| compound | space group | case | functional | energy relative to the unstrained cell [meV/atom] | mean in-plane stress, positive in tension [GPa] |
|---|---|---|---|---|---|
| Al2WO6 | P-31m | -1.2% biaxial strain in the (0001) plane | PET-OMat-S (machine-learned potential) | 3.997 | -5.612 |